r²SCAN predicts that Na₂YBiO₄ (P2/m) (at a pressure of 5 GPa) (remark: doubtful: two programs disagree under PBEsol) has a static dielectric constant κ of 38.